Calculations on CaAg (Cmcm) with HSE06 hybrid DFT (remark: not checked against measurements) yield a Sharvin conductance per unit area through the (001) plane of 0.631 ×10¹⁵ S/m², a Sharvin conductance per unit area through the (100) plane of 0.425 ×10¹⁵ S/m², a Sharvin conductance per unit area through the (010) plane of 0.499 ×10¹⁵ S/m², a Sharvin conductance per unit area through the (110) plane of 0.450 ×10¹⁵ S/m², a Sharvin conductance per unit area through the (101) plane of 0.576 ×10¹⁵ S/m² and a Sharvin conductance per unit area through the (011) plane of 0.628 ×10¹⁵ S/m².
With LAK, we obtain for Sr3Al2Sn2 (Immm) (relaxed using the r2SCAN functional, a the shortest axis and c the longest) a Sharvin conductance per unit area through the (111) plane of 0.199 ×10¹⁵ S/m².
With DFT (PBEsol), we obtain for WC-type molybdenum phosphide (remark: not checked against measurements) a Sharvin conductance per unit area through the (0001) plane of 0.761 ×10¹⁵ S/m², a Sharvin conductance per unit area through the (10-10) plane of 0.619 ×10¹⁵ S/m², a Sharvin conductance per unit area through the (11-20) plane of 0.627 ×10¹⁵ S/m², a Sharvin conductance per unit area through the (10-11) plane of 0.707 ×10¹⁵ S/m² and a ballistic conductance per area, mean over all planes of 0.683 ×10¹⁵ S/m².
With HSE06 hybrid DFT, we obtain for LiB (lithium monoboride) (P6_3/mmc) (remark: not checked against measurements; the lattice has imaginary phonons at 295 K in one or more functionals) a Sharvin conductance per unit area through the (0001) plane of 0.726 ×10¹⁵ S/m², a Sharvin conductance per unit area through the (10-10) plane of 0.201 ×10¹⁵ S/m², a Sharvin conductance per unit area through the (11-20) plane of 0.205 ×10¹⁵ S/m², a Sharvin conductance per unit area through the (10-11) plane of 0.549 ×10¹⁵ S/m² and a ballistic conductance per area, mean over all planes of 0.411 ×10¹⁵ S/m².
With LAK, we obtain for B2 RhGa (crystal structure from r2SCAN) a Sharvin conductance per unit area through the (001) plane of 0.552 ×10¹⁵ S/m², a Sharvin conductance per unit area through the (110) plane of 0.477 ×10¹⁵ S/m² and a Sharvin conductance per unit area through the (111) plane of 0.494 ×10¹⁵ S/m².
With DFT (PBEsol), we obtain for Zr3Rh5 (Cmcm) (structure optimized with r2SCAN, axes chosen so that a > c > b) a Sharvin conductance per unit area through the (001) plane of 0.272 ×10¹⁵ S/m², a Sharvin conductance per unit area through the (100) plane of 0.309 ×10¹⁵ S/m², a Sharvin conductance per unit area through the (010) plane of 0.285 ×10¹⁵ S/m², a Sharvin conductance per unit area through the (110) plane of 0.300 ×10¹⁵ S/m², a Sharvin conductance per unit area through the (101) plane of 0.308 ×10¹⁵ S/m² and a Sharvin conductance per unit area through the (011) plane of 0.284 ×10¹⁵ S/m².
Calculations on bcc calcium (crystal structure from r2SCAN) with DFT (PBEsol) (remark: the lattice has imaginary phonons at 295 K in one or more functionals) yield a Sharvin conductance per unit area through the (001) plane of 0.596 ×10¹⁵ S/m², a Sharvin conductance per unit area through the (110) plane of 0.577 ×10¹⁵ S/m² and a Sharvin conductance per unit area through the (111) plane of 0.547 ×10¹⁵ S/m².
Calculations on SrRu2As2 (I4/mmm) (crystal structure from r2SCAN) with LAK yield a Sharvin conductance per unit area through the (001) plane of 0.298 ×10¹⁵ S/m², a Sharvin conductance per unit area through the (100) plane of 0.336 ×10¹⁵ S/m², a Sharvin conductance per unit area through the (110) plane of 0.327 ×10¹⁵ S/m², a Sharvin conductance per unit area through the (101) plane of 0.342 ×10¹⁵ S/m² and a Sharvin conductance per unit area through the (111) plane of 0.328 ×10¹⁵ S/m².
With LAK, we obtain for YNi4Si (Cmmm) (a < b setting) (remark: not checked against measurements) a Sharvin conductance per unit area through the (001) plane of 0.670 ×10¹⁵ S/m², a Sharvin conductance per unit area through the (100) plane of 0.573 ×10¹⁵ S/m², a Sharvin conductance per unit area through the (010) plane of 0.725 ×10¹⁵ S/m², a Sharvin conductance per unit area through the (110) plane of 0.605 ×10¹⁵ S/m², a Sharvin conductance per unit area through the (101) plane of 0.635 ×10¹⁵ S/m² and a Sharvin conductance per unit area through the (011) plane of 0.710 ×10¹⁵ S/m².
Calculations on TaPd2 (Immm) (relaxed using the r2SCAN functional, a the shortest axis and c the longest) with r2SCAN + SOC yield a Sharvin conductance per unit area through the (111) plane of 0.870 ×10¹⁵ S/m².
Calculations on RbAu3Ga2 (Pnma) (r2SCAN structure, axes b < c < a) with DFT (PBEsol) yield a Sharvin conductance per unit area through the (001) plane of 0.176 ×10¹⁵ S/m², a Sharvin conductance per unit area through the (100) plane of 0.219 ×10¹⁵ S/m², a Sharvin conductance per unit area through the (010) plane of 0.315 ×10¹⁵ S/m², a Sharvin conductance per unit area through the (110) plane of 0.311 ×10¹⁵ S/m², a Sharvin conductance per unit area through the (101) plane of 0.185 ×10¹⁵ S/m² and a Sharvin conductance per unit area through the (011) plane of 0.270 ×10¹⁵ S/m².
Calculations on Hf2Al (I4/mcm) (r2SCAN structure) with r2SCAN meta-GGA yield a Sharvin conductance per unit area through the (001) plane of 0.697 ×10¹⁵ S/m², a Sharvin conductance per unit area through the (100) plane of 0.451 ×10¹⁵ S/m², a Sharvin conductance per unit area through the (110) plane of 0.446 ×10¹⁵ S/m², a Sharvin conductance per unit area through the (101) plane of 0.646 ×10¹⁵ S/m² and a Sharvin conductance per unit area through the (111) plane of 0.605 ×10¹⁵ S/m².
Calculations on La3MgBi5 (P6_3/mcm) (crystal structure from r2SCAN) with r2SCAN + SOC (remark: without dispersion, so weakly bound layers or chains may lie too far apart) yield a Sharvin conductance per unit area through the (0001) plane of 0.170 ×10¹⁵ S/m², a Sharvin conductance per unit area through the (10-10) plane of 0.110 ×10¹⁵ S/m², a Sharvin conductance per unit area through the (11-20) plane of 0.110 ×10¹⁵ S/m² and a Sharvin conductance per unit area through the (10-11) plane of 0.159 ×10¹⁵ S/m².
With LAK, we obtain for BiReO4 (Cmcm) (r2SCAN structure, axes a < c < b) a Sharvin conductance per unit area through the (001) plane of 0.304 ×10¹⁵ S/m², a Sharvin conductance per unit area through the (100) plane of 0.381 ×10¹⁵ S/m², a Sharvin conductance per unit area through the (010) plane of 0.0408 ×10¹⁵ S/m², a Sharvin conductance per unit area through the (110) plane of 0.373 ×10¹⁵ S/m², a Sharvin conductance per unit area through the (101) plane of 0.448 ×10¹⁵ S/m² and a Sharvin conductance per unit area through the (011) plane of 0.285 ×10¹⁵ S/m².
With r2SCAN + SOC, we obtain for MgPd2 (Pnma) (relaxed using the r2SCAN functional, b the shortest axis and c the longest) a Sharvin conductance per unit area through the (001) plane of 0.427 ×10¹⁵ S/m², a Sharvin conductance per unit area through the (100) plane of 0.457 ×10¹⁵ S/m², a Sharvin conductance per unit area through the (010) plane of 0.283 ×10¹⁵ S/m², a Sharvin conductance per unit area through the (110) plane of 0.369 ×10¹⁵ S/m², a Sharvin conductance per unit area through the (101) plane of 0.461 ×10¹⁵ S/m² and a Sharvin conductance per unit area through the (011) plane of 0.324 ×10¹⁵ S/m².
With r2SCAN meta-GGA, we obtain for Ta2N (ditantalum nitride) (P-3m1) (crystal structure from r2SCAN) a Sharvin conductance per unit area through the (0001) plane of 0.922 ×10¹⁵ S/m², a Sharvin conductance per unit area through the (10-10) plane of 0.706 ×10¹⁵ S/m², a Sharvin conductance per unit area through the (11-20) plane of 0.707 ×10¹⁵ S/m² and a Sharvin conductance per unit area through the (10-11) plane of 0.760 ×10¹⁵ S/m².
With DFT (PBEsol), we obtain for Nb3Rh (Pm-3n) (crystal structure from r2SCAN) a Sharvin conductance per unit area through the (001) plane of 0.521 ×10¹⁵ S/m², a Sharvin conductance per unit area through the (110) plane of 0.537 ×10¹⁵ S/m² and a Sharvin conductance per unit area through the (111) plane of 0.562 ×10¹⁵ S/m².
With r2SCAN + SOC, we obtain for δ-dinickel silicide (remark: not checked against measurements) a Sharvin conductance per unit area through the (111) plane of 0.660 ×10¹⁵ S/m² and a ballistic conductance per area, mean over all planes of 0.648 ×10¹⁵ S/m².
With HSE06 hybrid DFT, we obtain for ε-Au3In (a < b setting) (remark: not checked against measurements) a Sharvin conductance per unit area through the (001) plane of 0.729 ×10¹⁵ S/m², a Sharvin conductance per unit area through the (100) plane of 0.822 ×10¹⁵ S/m², a Sharvin conductance per unit area through the (010) plane of 0.812 ×10¹⁵ S/m², a Sharvin conductance per unit area through the (110) plane of 0.842 ×10¹⁵ S/m², a Sharvin conductance per unit area through the (101) plane of 0.805 ×10¹⁵ S/m² and a Sharvin conductance per unit area through the (011) plane of 0.775 ×10¹⁵ S/m².
Calculations on CsRu2As2 (I4/mmm) (crystal structure from r2SCAN) with HSE06 hybrid DFT yield a Sharvin conductance per unit area through the (001) plane of 0.125 ×10¹⁵ S/m², a Sharvin conductance per unit area through the (100) plane of 0.379 ×10¹⁵ S/m², a Sharvin conductance per unit area through the (110) plane of 0.390 ×10¹⁵ S/m², a Sharvin conductance per unit area through the (101) plane of 0.373 ×10¹⁵ S/m² and a Sharvin conductance per unit area through the (111) plane of 0.388 ×10¹⁵ S/m².
Calculations on CaPtAs (I4_1md) (crystal structure from r2SCAN) with LAK yield a Sharvin conductance per unit area through the (001) plane of 0.166 ×10¹⁵ S/m², a Sharvin conductance per unit area through the (100) plane of 0.325 ×10¹⁵ S/m², a Sharvin conductance per unit area through the (110) plane of 0.365 ×10¹⁵ S/m², a Sharvin conductance per unit area through the (101) plane of 0.325 ×10¹⁵ S/m² and a Sharvin conductance per unit area through the (111) plane of 0.365 ×10¹⁵ S/m².
With HSE06 hybrid DFT, we obtain for BaPb3 (R-3m) (crystal structure from r2SCAN) a Sharvin conductance per unit area through the (0001) plane of 0.482 ×10¹⁵ S/m², a Sharvin conductance per unit area through the (10-10) plane of 0.266 ×10¹⁵ S/m², a Sharvin conductance per unit area through the (11-20) plane of 0.262 ×10¹⁵ S/m² and a Sharvin conductance per unit area through the (10-11) plane of 0.274 ×10¹⁵ S/m².
Calculations on LaPtSi2 (Cmcm) (structure optimized with r2SCAN, axes chosen so that b > a > c) with DFT (PBEsol) yield a Sharvin conductance per unit area through the (001) plane of 0.498 ×10¹⁵ S/m², a Sharvin conductance per unit area through the (100) plane of 0.500 ×10¹⁵ S/m², a Sharvin conductance per unit area through the (010) plane of 0.301 ×10¹⁵ S/m², a Sharvin conductance per unit area through the (110) plane of 0.493 ×10¹⁵ S/m², a Sharvin conductance per unit area through the (101) plane of 0.494 ×10¹⁵ S/m² and a Sharvin conductance per unit area through the (011) plane of 0.493 ×10¹⁵ S/m².
With DFT (PBEsol), we obtain for AuCu3-type YIn3 (crystal structure from r2SCAN) a Sharvin conductance per unit area through the (001) plane of 0.667 ×10¹⁵ S/m², a Sharvin conductance per unit area through the (110) plane of 0.666 ×10¹⁵ S/m² and a Sharvin conductance per unit area through the (111) plane of 0.656 ×10¹⁵ S/m².